First-principles data

We ran hybrid DFT (HSE06) on HfMo3CN3 (space group Amm2) and found that its calculated electronic band gap is 0.00 eV.

We ran DD-PBE0 on AlSiSe (space group #166) (lattice parameters set to AlSiS values) and found that its calculated electronic band gap is 1.50 eV.